Simulation summary

When C5 Mo1 Si3 Ta1 [P3m1, no. 156] is calculated with DFT (r2SCAN), the ΔH_f is -0.05 eV atom⁻¹.

When Ba1 Hf2 O6 Sr1 [Fm-3m, no. 225] is calculated with hybrid DFT (HSE06), the ΔH_f is -3.44 eV atom⁻¹.

We ran SevenNet-0 (machine-learned potential) on F6 Ir1 K1 [R-3m, no. 166] and found that its ΔH_f is -1.91 eV atom⁻¹.

We ran HSE06+D3(BJ) on Hf2 S4 Sn1 Te2 [P3m1, no. 156] (remark: doubtful: it includes the strain energy of another functional's geometry) and found that its ΔH_f is -1.15 eV atom⁻¹.

When Ir1 Rh5 Ti2 [I4/mmm, no. 139] is calculated with DFT (r2SCAN), the ΔH_f is -0.70 eV atom⁻¹.

When V3IrNi3Si5 [R3m] is calculated with DFT (r2SCAN) (remark: doubtful: it includes the strain energy of another functional's geometry), the ΔH_f is -0.32 eV atom⁻¹.

When In2 Se1 Te1 [P-6m2, no. 187] is calculated with rSCAN (remark: doubtful: it includes the strain energy of another functional's geometry), the ΔH_f is -0.55 eV atom⁻¹.

When Hf1 Pt1 S8 Ti1 Zr1 [P2/m, no. 10] is calculated with r2SCAN+rVV10, the ΔH_f is -1.40 eV atom⁻¹.